Computed values

Within optB88-vdW, SnPt$_{2}$Se$_{6}$ (P-3m1) (on the lattice of SnPt2S6) is found to have an average DOS within approximately ±0.2 eV of the Fermi level of 0.234 states/eV per atom.
Ba$_{3}$SrTi$_{2}$O$_{8}$ (Amm2) was studied in DFT-PBE (remark: doubtful), where its electron effective mass equals 0.66 m0.
ordered Hf$_{0.5}$Ti$_{0.5}$Ge (Pmma) (-0.75% biaxial strain in the (001) plane) was studied in DFT-PBE, where its length of lattice vector a equals 7.559 Å, its b lattice parameter equals 3.805 Å, its cell parameter along the c axis equals 4.868 Å, its density equals 8.815 g/cm3, its ⟨d$_{NN}$⟩ equals 2.682 Å and its shortest Hf–neighbor distance in the first coordination shell equals 2.682 Å.
4H-SnS$_{2}$ (P6$_{3}$mc) was studied in PBE+D3(BJ), where its length of lattice vector a equals 3.666 Å, its cell parameter along the c axis equals 11.64 Å, its density equals 4.481 g/cm3 and its ⟨d$_{NN}$⟩ equals 2.582 Å. In experiments on SnS2 (P63mc), a = 3.65, c = 11.8 Å (berndtite-4H). In experiments on SnS2 (P-3m1), the density is 4.5 g/cm³ (288 to 298 K).
W$_{3}$SnS$_{7}$Se (P3m1) was studied in PBE+D3(BJ), where its density equals 7.191 g/cm3, its ⟨d$_{NN}$⟩ equals 2.462 Å, its length of lattice vector a equals 3.272 Å, its cell parameter along the c axis equals 24.24 Å and its average nearest-neighbor distance at the 6-coordinate Sn site equals 2.517 Å.
FePtPd$_{2}$ (Fm-3m) was studied in DFT (r2SCAN), where its average DOS within approximately ±0.2 eV of the Fermi level equals 0.682 states/eV per atom, its average v$_{F}$ equals 3.369 10⁵ m/s, its spin polarization P close to the Fermi level equals -37.24 % and its highest spin magnetic moment among all atomic sites equals 3.498 Bohr magnetons.
Within hybrid DFT (HSE06), a sheet of NiBr2 is found to have a highest spin magnetic moment among all atomic sites of 1.568 Bohr magnetons.
ordered Cd$_{0.25}$Mg$_{0.75}$O (P3m1) (+5.4% shear strain between [0001] and [11-20]) was studied in PBEsol+D3, where its electron effective mass equals 0.30 m0.
Within PBE+D3(BJ), CsSrBr3 (P1) (at 4 GPa) is found to have an electron effective mass of 0.35 m0.
Cr$_{3}$C$_{2}$N (P-62m) was studied in PET-MAD-S 1.6 (machine-learned potential), where its average volume per atom equals 8 Å³/atom.
Within DFT (r2SCAN), Co$_{2}$As (P4/nmm) (on the lattice of Cu2As) is found to have a computed energy gap of 0.0 eV.
Within DFT-PBEsol, Cu$_{6}$InAuS$_{4}$ (R-3) (-1% biaxial strain in the (10-10) plane) (remark: doubtful: the cells may differ in a second way, such as a distortion that only some of them made, so their differences needn't come from the stated change) is found to have an average volume per atom of 16 Å³/atom.
Within DFT-PBEsol, Pb$_{2}$SrP$_{2}$O$_{8}$ (R-3m) (on the lattice of Ba2SrP2O8) is found to have a computed E$_{g}$^dir of 3.814 eV.
Within DFT (r2SCAN), KBa$_{2}$V$_{2}$O$_{7}$ (I4mm) is found to have a net magnetization of 0.1 μB per atom.
Within MACE-MPA-0 (machine-learned potential), ScZnInO$_{4}$ (R3m) (+0.75% biaxial strain in the (11-20) plane) is found to have an average volume per atom of 13 Å³/atom.
Within PBE+D3(BJ), Ge$_{5}$SiP$_{6}$ (Cm) (+1.2% uniaxial strain along [100]) is found to have a length of lattice vector a of 14.64 Å, a b lattice parameter of 3.647 Å, a cell parameter along the c axis of 8.996 Å, a density of 4.034 g/cm3, a ⟨d$_{NN}$⟩ of 2.344 Å and a shortest Ge–neighbor distance in the first coordination shell of 2.358 Å.